DFT results

formula; space group; case; method; remark; result
amorphous HfF4; -; reaction Hf* + F* + H(Me2amd)(g) → Hf(Me2amd)* + HF(g) (Me2amd = N,N'-dimethylacetamidinate) at a top Hf atom (originally bonded to 6 F), 1.39 nm² cell; r2SCAN+rVV10; "not checked against measurements; one site of one small amorphous model"; reaction energy of the ligand's uptake -0.55 eV
w-GaN:Sc with Sc at 41.7% of cation sites; -; (0001) film, ε_xx = ε_yy = 0%, single SQS cell (Ga₂₈Sc₂₀N₄₈), single ferroelectric domain; r2SCAN+rVV10; not checked against measurements; "e33 piezoelectric coefficient 1.99 C m⁻²; e31 piezoelectric coefficient -0.58 C m⁻²; e15 piezoelectric coefficient -0.24 C m⁻²; piezoelectric modulus e31,f of a laterally clamped film -1.86 C m⁻²"
wurtzite ZnO doped with Ga (8.33% of cation sites), charge-compensated by cation vacancies (4.17% of cation sites); -; zero stress, one Zn₄₂Ga₄O₄₈ special quasirandom structure (SQS), single-domain; DFT-r2SCAN; not checked against measurements; "elastic tensor component C11 191 GPa; elastic tensor component C12 113 GPa; elastic tensor component C13 98 GPa; elastic tensor component C33 196 GPa; elastic tensor component C44 37 GPa"
indium gallium oxide (amorphous, 3 In per 1 Ga); -; "In atom (bonded to 6 O; 2.47 Å from the defect) at interstitial H (charge -1; as a hydroxyl; nearest metals Ga at 2.5 Å, Ga at 2.5 Å, In at 2.5 Å, In at 2.6 Å and In at 2.7 Å)"; HSE06 on r2SCAN geometries; "such values missed their lab check, which had only other elements; a learned potential made the glass; metals trap two of the electrons, and in HSE06 such forms are almost never as stable as charge +1; the sign means little, as η is near 1"; ¹¹⁵In quadrupole coupling C_Q (eQV_zz/h) -183 MHz
bare InP(110) surface; -; "surface In atom (bonded to 3 P, and to O of the adsorbate; 0.5 Å below the adsorbate-free surface's top heavy atom) beside intact adsorbed MeOH, surface concentration Γ = 0.68 nm⁻²"; r2SCAN+rVV10; -; "shortest In–P bond 2.53 Å; largest bond length d(In–P) 2.54 Å; indium–oxygen bond distance to the adsorbate 2.31 Å"
the gas-phase abstraction MoO2Br2 + SiH3 → MoO2Br + SiH3Br; -; -; PBE0-D3(BJ)//ωB97X-D3(BJ); the same calculation in ωB97M-V missed its lab check on transition metals' reaction enthalpies; enthalpy of reaction at 298 K -28.3 kJ/mol
freestanding (010)-oriented nonpolar Pbcn Hf₀.₅Zr₀.₅O₂ thin film with a thickness of 6 cation layers; -; indexed using lattice parameters 4.9, 5.7 and 5.2 Å, alternating planes of hafnium and zirconium, uptake of 2 H₂O per 26 Å² cell on each face; PBEsol on r2SCAN+rVV10 geometries; "the same calculation in r2SCAN+rVV10 missed its lab check; it may have no barrier to the lower form; only metastable"; "E_surf (mean of both faces, relative to the crystal and free H2O at 0 K) -0.19 J/m²; [E(slab + n H₂O) − E(bare slab) − n E(H₂O)]/n -1.216 eV"
amorphous SiO₂ with 4.1 OH/nm²; -; "reaction O-H* + Ru(tmm)(CO)3 → O-Ru(CO)3(tmm·H)* (Ru(tmm)(CO)3 = tricarbonyl(trimethylenemethane)ruthenium) at a full inhibitor layer of butanoic acid (bound by nPrCOOH + OH* → C4H7O2* + H2O; 3.4 per nm²), 1.45 nm² surface unit cell, gas-phase pressure of 10 Pa"; transition-state theory on HSE06-D3(BJ)//r2SCAN+rVV10; "not checked against measurements; an unconfirmed saddle; one patch of a glass that a learned potential made; the product can fall back, so it assumes a further step that takes 1 s; the slab has a lower form; with estimated vibrations"; "log10 of the site-normalized net reaction rate in s⁻¹ at 150 °C, with competing channels neglected -27.6; log10 of the site-normalized net reaction rate in s⁻¹ at 250 °C, with competing channels neglected -25.0; log10 of the site-normalized net reaction rate in s⁻¹ at 350 °C, with competing channels neglected -23.3"
bare Si(100), with buckled dimers (p(2×2)); -; Si atom (bonded to 4 O) of intact adsorbed Si(OEt)4, coverage 0.85 per nm²; HSE06 ΔSCF on r2SCAN+rVV10 geometries; "not checked against measurements; at best metastable, as a reacted form is lower"; core-level Si 2p3/2 binding-energy shift (relative to Si bonded to 4 O in gaseous Si(OEt)4) 0.88 eV
isolated Ga⁰–Nb⁰ atom pair; -; unrestricted formalism, lowest electronic state obtained; scalar-relativistic r2SCAN; -; "twice the total spin projection (2S_z) at 1.3 Å 2; twice the total spin projection (2S_z) at 1.4 Å 2; twice the total spin projection (2S_z) at 1.5 Å 2; twice the total spin projection (2S_z) at 1.6 Å 2; twice the total spin projection (2S_z) at 1.8 Å 2; twice the total spin projection (2S_z) at 2 Å 6"
single Sc atom on freestanding 1H-TaS₂ monolayer with one S vacancy in the top S layer; -; adsorbed state for incidence from below; rev-vdW-DF2; -; "Bader effective charge of Sc, positive for electron loss 1.57 e; Hirshfeld atomic spin moment, Sc 0.00 μ_B; net spin moment 0 μ_B; shortest Sc-S distance 2.32 Å; shortest Sc-Ta distance 3.26 Å"
hydrogenated amorphous silicon carbide (a-SiC:H, 42 at.% H, Si₄₀C₄₄H₆₀ cell); -; one CO2 molecule, lowest-energy site in one cell, centered 2.49 Å from the nearest atom of the pristine glass, shortest contact O–H 2.32 Å; r2SCAN+rVV10; "not checked against measurements; the glass is a bond-switching model; for the intact gas, which may also react with the glass"; "E_sol (vs. free gas, < 0 if bound) -0.38 eV; zero-point energy correction to the solution energy 0.03 eV"
vacancy of W in free-standing monolayer WSe2 (2H) under 2% biaxial compression; -; -; r2SCAN+rVV10; such values missed their lab check; "trap level E_t − E_v (+/0) -0.01 eV; trap depth E_c − E_t (+/0) 1.77 eV; (+1/0) transition level referenced to vacuum -5.27 eV; trap level E_t − E_v (0/-) 1.00 eV; trap depth E_c − E_t (0/-) 0.77 eV; (0/-1) transition level referenced to vacuum -4.27 eV"
gaseous Al(N(CH3)2)2(EtCp); -; partial pressure 10 Pa in 100 Pa of N₂; unimolecular rate theory on ωB97M(2)//PBE0-D3(BJ); the same calculation in ωB97M-V missed its lab check on main-group rates; "log k upper limit (base 10, k in s⁻¹) for total one-step unimolecular decomposition at 100 °C -10.2; log k upper limit (base 10, k in s⁻¹) for total one-step unimolecular decomposition at 200 °C -5.3; log k upper limit (base 10, k in s⁻¹) for total one-step unimolecular decomposition at 300 °C -1.6; log k upper limit (base 10, k in s⁻¹) for total one-step unimolecular decomposition at 400 °C 1.1; temperature for an upper-limit total one-step unimolecular decomposition rate of 0.01 s⁻¹ 285 °C"
NH* + O* → OH* + N* on Rh(111); -; -; r2SCAN+rVV10//rev-vdW-DF2; "not checked against measurements; the slab's lower magnetic state isn't used"; reaction energy for separately adsorbed reactants and products 0.28 eV
scission of surface-bound CH₂OH into surface-bound CH₂ and OH on the Al termination of θ-CuAl₂(001); -; -; optB88-vdW//rev-vdW-DF2; not checked against measurements; reaction energy for separately adsorbed reactants and products -2.05 eV
F-transfer step from adsorbed SiF₂CH₃ to the Ir(111) surface, SiF₂CH₃* → SiFCH₃* + F*; -; -; RPBE//rev-vdW-DF2; not checked against measurements; reaction energy for separately adsorbed reactants and products 1.12 eV
reaction MoH2Cp2(g) + 5 HCHO(g) → Mo(s) + 5 C2H2(g) + 5 CO(g) + 6 H2(g); -; -; r2SCAN+rVV10//rev-vdW-DF2; this method missed its lab check, putting depositions too far uphill; "ΔE_rxn (electronic) 13.68 eV; reaction free energy at 200 °C with each gas at 1 bar 5.41 eV; reaction free energy at 300 °C with each gas at 1 bar 3.96 eV; reaction free energy at 400 °C with each gas at 1 bar 2.50 eV"
C-type yttrium oxide; -; Zn at an interstitial site (Znᵢ); DD-RSH-CAM; "a lower state may be missing; the host's gap may be too wide; this method missed its lab check"; "trap level E_t − E_v (2+/0) 5.58 eV; trap depth E_c − E_t (2+/0) 1.50 eV"
gas-phase dissociative electron attachment e⁻ + MoMe(CO)3 → MoMe(CO)2⁻ + CO; -; -; CCSD(T)//ωB97X-D3(BJ); "not checked against measurements; a ground state's spin is unsure"; thermodynamic energy threshold E_thr at 0 K -0.13 eV
4H-silicon carbide; P6₃mc, no. 186; O–N defect pair (Oᵢ–Nᵢ), 4H polytype, charge 0, spin 1/2, about Cs symmetry, nucleus: Si with 1 O at 1.81 Å, 1 N at 1.83 Å and 3 C at 1.88 to 1.92 Å, 1.83 Å from the atom with the most spin; DFT-HSE06; "this charge is never the stable one; the isotropic part lacks core polarization"; "²⁹Si isotropic hyperfine coupling constant 20.5 MHz; axial component b of the ²⁹Si hyperfine tensor (A∥ = a + 2b) 0.87 MHz"
the reaction H2* + F* → HF* + H* on W(110); -; -; harmonic transition-state theory on rev-vdW-DF2; this method missed its lab check on barriers; "log10 of the forward rate constant in s⁻¹ at 200 °C, per site at unit coverages 3.8; log10 of the forward rate constant in s⁻¹ at 300 °C, per site at unit coverages 5.3; log10 of the forward rate constant in s⁻¹ at 400 °C, per site at unit coverages 6.3; lg(k_rev/s⁻¹) at 300 °C, site-normalised, unit coverages 10.1"
β-gallium oxide; C2/m, no. 12; N–F defect pair (N_O–F_O), charge +1, spin 1/2, on the O site with 3 Ga at a mean 1.91 Å and the O site with 3 Ga at a mean 1.87 Å, about C1 symmetry, nucleus: Ga with 1 N at 1.93 Å and 4 O at 1.94 to 2.08 Å, 1.93 Å from the atom with the most spin; r2SCAN on HSE06 geometries; -; N↑ − N↓ in the atom's Voronoi cell -0.005 electrons
Mg-In compound MgIn₃; Pm-3m, no. 221; structure optimized with r2SCAN; DFT-r2SCAN; -; "specific Sharvin conductance, (001) plane 0.767 ×10¹⁵ S/m²; specific Sharvin conductance, (110) plane 0.782 ×10¹⁵ S/m²; specific Sharvin conductance, (111) plane 0.764 ×10¹⁵ S/m²"
one Ar atom on free-standing monolayer h-BN with a four-atom hole (one N and its three neighbours) whose 6 rim atoms are replaced by O; -; -; RPBE-D3(0) on r2SCAN+rVV10 geometries; "r2SCAN+rVV10 missed its lab check on the few such cases measured; partly strain, at r2SCAN+rVV10's lattice constant"; "E_TS − E_sheet − E_gas for permeation 1.63 eV; translocation barrier measured from the physisorption minimum 1.72 eV"
amorphous In-Ga oxide (In:Ga = 1:5); -; "Ga atom (neighbours O at 1.88, 1.92, 1.93, 1.96 and 2.04 Å; nearest metal Ga at 2.87 Å; 5.18 Å from the defect) at interstitial H (charge 0; as a hydroxyl; nearest metals Ga at 2.1 Å, Ga at 2.4 Å, In at 2.7 Å, Ga at 2.7 Å and Ga at 3.3 Å)"; DFT-r2SCAN; "a learned potential made the glass; this form is never the stable one in HSE06"; "site-projected s spin magnetisation (PAW sphere) 0.005 electrons; l = 1 projected spin population in the atom's PAW augmentation sphere 0.004 electrons; d-projected spin population within the atomic PAW sphere 0.001 electrons"
InGaZnO4; P2/m; Hg on Ga's site, Ga and Zn ordered in rows, charge 0, spin 1/2, about Cs symmetry, nucleus: Ga with 5 O at 1.90 to 2.02 Å, 1.93 Å from the atom with the most spin; DD-PBE0 on HSE06 geometries; the isotropic part lacks core polarization; "⁶⁹Ga isotropic hyperfine coupling -42.9 MHz; ⁶⁹Ga anisotropic hyperfine parameter b (A∥ = a + 2b) -0.40 MHz"
the gas-phase dissociative ionization e⁻ + GeH2(OMe)2 → GeH(OMe)2 + H⁺ + 2 e⁻; -; -; PBE0-D3(BJ)//ωB97X-D3(BJ); not checked against measurements; thermodynamic energy threshold E_thr at 0 K 16.99 eV
electron-induced dipolar dissociation of gaseous RuO(OH)₂ into RuO(OH)⁺ and OH⁻; -; -; ωB97M-V//ωB97X-D3(BJ); "not checked against measurements; a ground state's spin is unsure"; thermodynamic energy threshold E_thr at 0 K 9.95 eV
scandium monosilicide; Cmcm, no. 63; (131)-oriented surface, outer planes as cut: Sc/Si/Si/Sc at depths of 0.0/0.3/0.4/0.7 Å, axes: 4.0 × 9.9 × 3.7 Å; r2SCAN+rVV10//rev-vdW-DF2; not checked against measurements; work function φ 3.58 eV
an isolated pair of neutral V and Hg atoms; -; lowest electronic state found, head-on collision, by centre-of-mass energy; scalar-relativistic ωB97M-V; not checked against measurements; "minimum approach distance at an energy of 1 eV 2.259 Å; minimum approach distance at an energy of 3 eV 2.020 Å; minimum approach distance at an energy of 10 eV 1.718 Å; minimum approach distance at an energy of 30 eV 1.431 Å; minimum approach distance at an energy of 100 eV 1.125 Å; minimum approach distance at an energy of 300 eV 0.878 Å"
surface-bound CN on the (10-15) facet of ruthenium; -; in-plane cell area 1.35 nm²; r2SCAN+rVV10//rev-vdW-DF2; -; "mean energy of formation per adspecies at a surface density of 0.7 nm⁻², relative to CH₄(g), NH₃(g) and H₂(g) 0.92 eV; mean energy of formation per adspecies at a surface density of 3.0 nm⁻², relative to CH₄(g), NH₃(g) and H₂(g) 1.13 eV; mean energy of formation per adspecies at a surface density of 5.9 nm⁻², relative to CH₄(g), NH₃(g) and H₂(g) 1.50 eV; mean energy of formation per adspecies at a surface density of 7.4 nm⁻², relative to CH₄(g), NH₃(g) and H₂(g) 1.69 eV; mean energy of formation per adspecies at a surface density of 8.9 nm⁻², relative to CH₄(g), NH₃(g) and H₂(g) 1.92 eV"